Calculated properties

RPBE on r²SCAN geometries predicts that amorphous Ni50Zr50 with one zirconium atom removed (site-averaged) (remark: not checked against measurements; a learned potential made the glass; only 2 sites gave a value; sites were chosen for an easy hop of the host's atom) has an Em (adjacent Zr atom into the vacancy) of 0.17 eV.